DFT results

[ωB97X-D3(BJ)] activated complex in the gas-phase protolytic reaction RhCl(CO)2 + CH3C(O)OH → Rh(CH3C(O)O)(CO)2 + HCl, singlet-state reaction: Rh···Cl separation in the bond undergoing cleavage = 2.84 Å, order of the breaking rhodium-chlorine bond from Mayer analysis = 0.23, H···O separation in the bond undergoing cleavage = 1.62 Å, order of the breaking hydrogen-oxygen bond from Mayer analysis = 0.10, incipient Rh–O bond distance = 2.07 Å, MBO of the forming Rh–O bond = 0.60
[ωB97X-D3(BJ)] the gas-phase protolysis RhCl(PF3)2 + H2O2 → Rh(OOH)(PF3)2 + HCl: R_Rh–Cl (reacting bond in reactant 1) = 2.26 Å, Rh-Cl Mayer BO (reacting bond, reactant 1) = 0.86, atomic charge of Rh in the first reactant from Hirshfeld population analysis = 0.13 e, d(H–O) of the reacting bond in the second reactant = 0.97 Å, Mayer bond order of the reacting H-O bond in the second reactant = 0.98